Calculated properties

Calculations on Sr4AuInN2 (Amm2) ([100] axis strained uniaxially by +2.4%) with PBEsol yield a density of states within about 0.2 eV of the Fermi level of 0.257 states/eV per atom, an energy relative to the unstrained cell of 3.441 meV/atom and a uniaxial stress, positive in tension of 1.938 GPa.
Calculations on Cu5Ge2 (R-3m) (-1.2% biaxial strain in the (0001) plane) with PBE yield a density of states within about 0.2 eV of the Fermi level of 0.320 states/eV per atom, an energy relative to the unstrained cell of 3.117 meV/atom and a mean in-plane stress, positive in tension of -2.722 GPa.
With PBEsol, we obtain for orthorhombic Au$_2$Cu$_2$In$_3$Sn (Pmm2) (biaxial ε$_∥$ = +2%, (010) plane) (remark: doubtful) a density of states within about 0.2 eV of the Fermi level of 0.308 states/eV per atom.
With PBEsol, we obtain for orthorhombic Ca$_2$CuMgPd (Imm2) a density of states within about 0.2 eV of the Fermi level of 0.507 states/eV per atom.